DFT results

vacancy-compensated Co-doped Pca2₁ HfO2, Co on 3.12% of cation sites and vacancies on 1.56% of O sites, no applied stress, one quasirandom Hf31CoO63 supercell, single-domain homogeneous reversal by way of the T phase (P4_2/nmc); r2SCAN (remark: not checked against measurements); ΔEsw (switching barrier): 67.8 meV per formula unit; E_reversed − E_initial (dopants fixed in place): 10.0 meV per formula unit; Psp (half the switching charge along c): 48.4 μC/cm²
Sc,Nb-codoped polar orthorhombic ZrO2 (Pca2₁) with 3.12% Sc and 3.12% Nb on the cation sites, zero external stress, single Zr30ScNbO64 SQS cell, lowest-lying free (unconstrained) switching path found, 32-f.u. cell; PBEsol (remark: not checked against measurements); ΔEsw (switching barrier): 36.7 meV per formula unit